monoclinic Na2Cr3GaO8 (C2/c) was studied in PBE+U, where its cell volume per atom equals 11.6 Å³ per atom.

Within PBE, orthorhombic InSn5 (F222) is found to have a cell volume per atom of 28.3 Å³ per atom.

Within PET-MAD-S 1.6+D3(BJ) (machine-learned potential), trigonal In2Ga3YN6 (P3m1) (+1.5% isotropic strain within the (0001) plane) is found to have a cell volume per atom of 14.0 Å³ per atom.

Within PBEsol, CsCl-type CsBr (Pm-3m) is found to have a cell volume per atom of 38.3 Å³ per atom.

CaBe2Ge2-type LaNi2As2 (-2.4% isotropic strain within the (001) plane) was studied in PET-OMat-S (machine-learned potential), where its cell volume per atom equals 16.8 Å³ per atom.

orthorhombic Mg3Cd2O5 (Immm) was studied in PBE, where its cell volume per atom equals 11.3 Å³ per atom.

Ge2Ga2Te5 (P-3m1) was studied in LDA, where its cell volume per atom equals 25.1 Å³ per atom.

rhombohedral ZnBi2SiO6 (R3) was studied in PBEsol, where its cell volume per atom equals 11.4 Å³ per atom.

Within PET-OMAD-S (machine-learned potential), Ag6SiSb (Pmm2) is found to have a cell volume per atom of 17.4 Å³ per atom.

Within GFN1-xTB (tight binding), trigonal SnPt3SSe7 (P3m1) (+2.4% isotropic strain within the (0001) plane) is found to have a cell volume per atom of 18.9 Å³ per atom.

Within PBEsol, cubic SnSrTiZrO6 (F-43m) is found to have a cell volume per atom of 12.9 Å³ per atom.

trigonal Hg3S2Se (P3m1) was studied in PBEsol, where its cell volume per atom equals 26.7 Å³ per atom.